Within r²SCAN+SOC, orthorhombic Ag9Au in Pmmm (remark: doubtful: the k-mesh, or the interpolation on it, may be too coarse) is found to have a density of states within about 0.2 eV of the Fermi level of 0.258 states/eV per atom.
fcc tantalum was studied in DFT (LDA), where its density of states within about 0.2 eV of the Fermi level equals 1.207 states/eV per atom and its mean Fermi velocity equals 5.832 10⁵ m/s.